Calculated properties

RPBE//rev-vdW-DF2 predicts that adsorbed CH4 on Si-terminated NbSi2(10-12) carrying 3.9 pre-adsorbed Cl per nm² (1.53 nm² surface supercell) (remark: the same calculation in rev-vdW-DF2 missed its lab check on clean surfaces) has a binding energy to the surface (negative if bound) of 0.07 eV and an adsorption energy relative to that on the clean surface (positive = destabilized) of 0.02 eV.
r2SCAN on HSE06 geometries gives Hf on Si's site next to N on O's site in alpha-quartz SiO2 (P3221) (charge +1, spin 1, about C1 symmetry, nucleus: O with 1 Si at 1.62 Å and 1 Hf at 1.91 Å, 2.73 Å from the atom with the most spin) a C_Q(¹⁷O) of -2.39 MHz and a spin-up minus spin-down electron count in the atom's Voronoi cell of 0.046 electrons.
r2SCAN+rVV10 predicts that an unsupported (100) nanosheet comprising 6 cationic layers of orthorhombic Pca21-HfO2 (2 Lu_Hf (top cation layer) + 1 V_O per 1×2 cell, cell area 51 Å², clean slab, polar axis ∥ [001]) (remark: not checked against measurements; the doped film is only metastable) has an average bond-vector distortion on doping, cation layer 1 counted from the dopant side of 0.50 Å, an average bond-vector distortion on doping, cation layer 2 counted from the dopant side of 0.14 Å, an average bond-vector distortion on doping, cation layer 3 counted from the dopant side of 0.04 Å, an average bond-vector distortion on doping, cation layer 4 counted from the dopant side of 0.01 Å, an average bond-vector distortion on doping, cation layer 5 counted from the dopant side of 0.01 Å and an average bond-vector distortion on doping, cation layer 6 counted from the dopant side of 0.00 Å.
harmonic transition-state theory on r2SCAN+rVV10//rev-vdW-DF2 predicts that the reaction Ti(N(CH3)2)3(Cp)* + H* → Ti(N(CH3)2)3* + CpH* on Si-terminated TiSi(210) (axes b < c < a) (remark: the same calculation in rev-vdW-DF2 missed its lab check on barriers; the path may rise further; a lower path, on which other bonds change too, may exist; an H atom lies under the surface at this top, so a lower path may exist; only an estimate, as no saddle converged) has a log10 of the forward reaction rate per site in s⁻¹ at unit coverages and 200 °C of 3.5, a log10 of the forward reaction rate per site in s⁻¹ at unit coverages and 300 °C of 5.4, a log10 of the forward reaction rate per site in s⁻¹ at unit coverages and 400 °C of 6.7 and a log10 of the reverse rate constant in s⁻¹ at 300 °C, per site at unit coverages of -0.3.
optB88-vdW//rev-vdW-DF2 gives the reaction BH3* → BH2* + H* on Rh(111) precovered with 1.3 hfac per nm² (1.57 nm² cell, hfac: hexafluoroacetylacetonate) (remark: the same calculation in rev-vdW-DF2 missed its lab check on clean surfaces' barriers) a forward barrier E_a,fwd, referenced to the adsorbed reactant of 0.11 eV and a reverse activation barrier from the separately adsorbed products of 0.17 eV.
r2SCAN predicts that an O atom (bonded to 1 In, 1 Ga and 1 Zn; 3.78 Å from the defect) at an O vacancy holding one H (charge +1; as H on metal; the missing O was bonded to 3 In and 1 Zn; nearest metals In at 2.2 Å, In at 2.5 Å, Zn at 2.5 Å, In at 2.5 Å and In at 3.0 Å) in amorphous In-Ga-Zn-O (In:Ga:Zn = 1:3:6) (remark: such values missed their lab check; a learned potential made the glass) has a nuclear quadrupole coupling constant C_Q of ¹⁷O of 4.55 MHz and a η_Q of 0.86.
r2SCAN predicts that an In atom (neighbours O at 2.11, 2.11, 2.17 and 2.22 Å; H at 1.77 Å; nearest metal Zn at 3.18 Å; 1.77 Å from the defect) at an O vacancy holding one H (charge -1; as H on metal; the missing O was bonded to 3 In; nearest metals In at 1.9 Å, In at 2.0 Å, In at 3.4 Å, In at 3.5 Å and Zn at 3.5 Å) in non-crystalline In-Zn oxide of metal composition In:Zn = 5:1 (remark: such values missed their lab check, which had only other elements; a learned potential made the glass; it may ionize in a larger cell; metals trap two of the electrons, and in HSE06 such forms are almost never as stable as charge +1) has a ¹¹⁵In quadrupolar coupling constant C_Q of -171 MHz and a η_Q of 0.64.
rev-vdW-DF2 gives Ta_Si in tetragonal MoSi2(110) (Mo/Si termination, site depth 4.5 Å) (remark: this method missed its lab check on pure metals) a Ta_Si defect formation energy with chemical potentials from solid Ta and solid Si of 2.13 eV.
binary-encounter-Bethe (BEB) theory on G0W0 levels//ωB97X-D3(BJ) gives gaseous tBuBr (name: tert-butyl bromide) (remark: not checked against measurements) a total electron-impact ionization cross section at 12 eV of 0.642 Å², a total electron-impact ionization cross section at 15 eV of 2.39 Å², a total electron-impact ionization cross section at 20 eV of 6.12 Å², a total electron-impact ionization cross section at 30 eV of 11.3 Å², a total electron-impact ionization cross section at 50 eV of 15.3 Å² and a total electron-impact ionization cross section at 70 eV of 16.0 Å².
ωB97X-D3(BJ) gives the pre-reaction complex of the gas-phase protolysis GeCl2(OH)2 + H2O → GeCl(OH)3 + HCl (singlet spin state) a distance between the Ge and Cl atoms whose bond is broken in the reaction of 2.12 Å, a Ge-Cl MBO (bond broken on reaction) of 1.08, a distance between the H and O atoms whose bond is broken in the reaction of 0.97 Å, a H-O MBO (bond broken on reaction) of 0.97, a germanium–oxygen distance for the bond that the reaction forms of 3.43 Å and a Mayer bond order (MBO) of the Ge–O bond created during the reaction of 0.03.
PBEsol gives HfB2 (P6/mmm) (AlB2-type, uniaxial tension along [2-1-10], other stress components relaxed) a tensile stress (true) at 1% extension of 5.67 GPa, a tensile stress (true) at 2.5% extension of 13.6 GPa, a tensile stress (true) at 5% extension of 25.3 GPa, a tensile stress (true) at 7.5% extension of 35.2 GPa and a tensile stress (true) at 10% extension of 43.5 GPa.
r2SCAN-D4//ωB97X-D3(BJ) gives the gas-phase dissociation CoCp(SMe2) → CoCp + Me2S (remark: not checked against measurements) a dissociation energy at 0 K of 1.72 eV.
harmonic transition-state theory on optB88-vdW//rev-vdW-DF2 predicts that the reaction Pt(Cp)* + O* → Pt(cyclo[CCHCHCHCH])* + OH* on Pt(111) (remark: the same calculation in rev-vdW-DF2 missed its lab check on barriers) has a log10 of the forward reaction rate per site in s⁻¹ at unit coverages and 200 °C of 0.7, a log10 of the forward reaction rate per site in s⁻¹ at unit coverages and 300 °C of 2.6 and a log10 of the forward reaction rate per site in s⁻¹ at unit coverages and 400 °C of 4.0.
LAK on r2SCAN geometries predicts that an O atom (bonded to 2 Ga and 1 Zn; 3.42 Å from the defect) at an O vacancy (charge 0; the missing O was bonded to 2 Ga and 1 Zn; nearest metals Ga at 1.5 Å, Ga at 1.7 Å, Zn at 2.0 Å, Zn at 3.5 Å and Ga at 3.6 Å) in amorphous In-Ga-Zn-O (In:Ga:Zn = 1:1:2) (remark: such values missed their lab check; a learned potential made the glass) has a nuclear quadrupole coupling constant C_Q of ¹⁷O of 5.14 MHz.
HSE06 on r2SCAN geometries predicts that a Zn atom (with a share of the trapped electrons; neighbours O at 1.98, 2.04 and 2.13 Å; nearest metal Ga at 2.56 Å; 1.64 Å from the defect) at an O vacancy with one H 2.1 Å away (charge -1; as H on metal; the missing O was bonded to 1 Ga and 2 Zn; the metals nearest to the vacant site are Ga at 1.5 Å, Zn at 1.6 Å, Zn at 1.9 Å, Ga at 3.3 Å and Zn at 3.4 Å) in amorphous In-Ga-Zn-O (In:Ga:Zn = 1:1:4) (remark: such values missed their lab check; a learned potential made the glass; it may ionize in a larger cell; metals trap two of the electrons, and in HSE06 such forms are almost never as stable as charge +1) has a QCC C_Q for Zn-67 of -19.6 MHz and a η_Q of 0.78.
rev-vdW-DF2//r2SCAN+rVV10 predicts that the reaction NH3(g) → N(surface) + 3/2 H2(g) on initially bare Mo(211), after adsorbing 2.1 N per nm² (0.97 nm² cell) (remark: r2SCAN+rVV10 missed its lab check; its electronic state is in doubt; r2SCAN+rVV10's magnetism here may be an artefact) has an integral reaction energy at this coverage, averaged from zero coverage of -0.73 eV.